LAK on r2SCAN geometries run on amorphous InGaZnO4 of low density (5.24 g/cm³), Zn atom (bonded to 3 O; to 4 O without the defect; 3.32 Å from the defect) at interstitial H (charge -1; as a hydroxyl; nearest metals Ga at 2.5 Å, Ga at 2.7 Å, In at 2.7 Å, Ga at 3.3 Å and Zn at 3.3 Å) (remark: such values missed their lab check; a learned potential made the glass; metals trap two of the electrons, and in HSE06 such forms are almost never as stable as charge +1; includes a lasting rearrangement of the glass) finished: ⁶⁷Zn quadrupole coupling constant (C_Q) = -19.6 MHz